First-principles data

Q: What does HSE give for F on O's site next to interstitial H in α-quartz SiO2 [P3221] (charge +1, spin 1/2, about C1 symmetry, nucleus: F with 2 Si at 1.73 to 1.79 Å, part of the defect, 3.77 Å from the atom with the most spin) (remark: this charge is never the stable one; in a test radical the isotropic part was over 25% off the all-electron value)?
A: The principal ¹⁹F hyperfine value (smallest in size) is 1.64 MHz, the principal ¹⁹F hyperfine value (middle in size) is 1.82 MHz, the principal ¹⁹F hyperfine value (largest in size) is 5.94 MHz and the core-polarization part of the isotropic ¹⁹F hyperfine coupling is 0.34 MHz.

Task: estimate the HSE result for the v_Si-F_O associate in sinoite (Si2N2O) (charge -1, spin 1, about C1 symmetry, nucleus: F with 1 Si at 1.58 Å, part of the defect, 3.01 Å from the atom with the most spin) (remark: in a test radical the isotropic part was over 25% off the all-electron value).
Answer: principal ¹⁹F hyperfine value (smallest in size) -1.76 MHz, principal ¹⁹F hyperfine value (middle in size) -6.88 MHz, principal ¹⁹F hyperfine value (largest in size) -9.20 MHz and core-polarization part of the isotropic ¹⁹F hyperfine coupling -0.88 MHz

Task: estimate the HSE result for F on C's site next to a vacancy of Si in 4H-SiC [P63mc] (4H polytype, charge +2, spin 3/2, on the hexagonal site of Si and the quasi-cubic site of C, about Cs symmetry, nucleus: F with 2 Si at 1.89 to 1.90 Å, part of the defect, 3.29 Å from the atom with the most spin) (remark: a state with opposed spins is lower; not HSE06's ground state; in a test radical the isotropic part was over 25% off the all-electron value).
Answer: principal ¹⁹F hyperfine value (smallest in size) 0.37 MHz, principal ¹⁹F hyperfine value (middle in size) 1.02 MHz, principal ¹⁹F hyperfine value (largest in size) 13.2 MHz and core-polarization part of the isotropic ¹⁹F hyperfine coupling -3.51 MHz

Q: What does HSE give for the F_i-C_O associate in m-HfO2 (charge 0, spin 1/2, on the O site with 3 Hf at a mean 2.08 Å, about C1 symmetry, nucleus: F with 3 Hf at 2.17 to 2.45 Å and 1 O at 2.48 Å, part of the defect, 2.53 Å from the atom with the most spin) (remark: a lower, rearranged state exists; in a test radical the isotropic part was over 25% off the all-electron value)?
A: The principal ¹⁹F hyperfine value (smallest in size) is 116 MHz, the principal ¹⁹F hyperfine value (middle in size) is 117 MHz, the principal ¹⁹F hyperfine value (largest in size) is 221 MHz and the core-polarization part of the isotropic ¹⁹F hyperfine coupling is -20.2 MHz.

Q: What does HSE give for the F_O-Cu_Zn associate in wurtzite ZnO [P6_3mc] (charge +1, spin 1/2, about Cs symmetry, nucleus: F with 3 Zn at 2.10 to 2.12 Å, part of the defect, 2.48 Å from the atom with the most spin) (remark: in a test radical the isotropic part was over 25% off the all-electron value)?
A: The principal ¹⁹F hyperfine value (smallest in size) is -8.21 MHz, the principal ¹⁹F hyperfine value (middle in size) is -16.5 MHz, the principal ¹⁹F hyperfine value (largest in size) is -17.8 MHz and the core-polarization part of the isotropic ¹⁹F hyperfine coupling is 0.30 MHz.

Q: What does HSE give for the F_O-C_O associate in β-Ga2O3 (charge 0, spin 1/2, on the O site with 3 Ga at a mean 1.91 Å and the O site with 3 Ga at a mean 1.87 Å, about C1 symmetry, nucleus: F with 2 Ga at 1.89 to 2.14 Å, part of the defect, 2.99 Å from the atom with the most spin) (remark: this charge is never the stable one; in a test radical the isotropic part was over 25% off the all-electron value)?
A: The principal ¹⁹F hyperfine value (smallest in size) is 4.60 MHz, the principal ¹⁹F hyperfine value (middle in size) is 5.87 MHz, the principal ¹⁹F hyperfine value (largest in size) is 28.4 MHz and the core-polarization part of the isotropic ¹⁹F hyperfine coupling is -3.09 MHz.